Calculated properties

When TiFe4Ir (space group F-43m) (moments at tetrahedral angles) is calculated with r2SCAN meta-GGA, the density of states within about 0.2 eV of the Fermi level is 1.135 states/eV per atom and the largest spin moment on one atom is 2.381 μB.
When ZrFeCo4 (space group F-43m) is calculated with DFT (PBEsol), the density of states within about 0.2 eV of the Fermi level is 1.071 states/eV per atom, the spin polarisation near the Fermi level is -63.08 % and the largest spin moment on one atom is 2.799 μB.
When Nb6FeBi2 (space group P-62m) (-4.5% biaxial strain parallel to (11-20), zero out-of-plane strain) is calculated with MS-B86bl, the density of states within about 0.2 eV of the Fermi level is 0.649 states/eV per atom.
When ZrB (space group Pnma) is calculated with MS-B86bl, the density of states within about 0.2 eV of the Fermi level is 0.605 states/eV per atom.
We ran AM05 on Ta2RuCo3Ni2 (space group Cmmm) and found that its density of states within about 0.2 eV of the Fermi level is 0.777 states/eV per atom, its spin polarisation near the Fermi level is -31.29 % and its largest spin moment on one atom is 0.706 μB.
We ran DFT (PBEsol) on KLiAuAs (space group R3m) and found that its density of states within about 0.2 eV of the Fermi level is 0.076 states/eV per atom.
We ran optB88-vdW on WInOBr4 (space group C2/m) (-3% biaxial strain in the (100) plane) and found that its density of states within about 0.2 eV of the Fermi level is 0.790 states/eV per atom.
We ran r2SCAN+rVV10 on YHf4Ni5 (space group P4/mmm) and found that its density of states within about 0.2 eV of the Fermi level is 0.762 states/eV per atom.
We ran DFT (PBEsol) on LiTiPb2O6 (space group I4/m) and found that its density of states within about 0.2 eV of the Fermi level is 0.318 states/eV per atom.
When Ta2V4FeIr (space group Pm) (-0.5% uniaxial strain along [010]) is calculated with HSE06 hybrid DFT, the density of states within about 0.2 eV of the Fermi level is 0.419 states/eV per atom.
When VCu3 (space group P63/mmc) (cell parameters taken from VPd3) is calculated with r2SCAN meta-GGA, the density of states within about 0.2 eV of the Fermi level is 0.879 states/eV per atom, the spin polarisation near the Fermi level is 45.44 %, the shear modulus (Hill average) is 28.25 GPa, the Young's modulus (Hill average) is 73.34 GPa, the elastic constant C11 is 98.47 GPa and the elastic constant C12 is 57.78 GPa.
When Sr2Pt3LiSn4 (space group P-4m2) (cell parameters taken from Sr2Pt3CuSn4) is calculated with DFT (PBEsol) (remark: doubtful), the density of states within about 0.2 eV of the Fermi level is 0.449 states/eV per atom.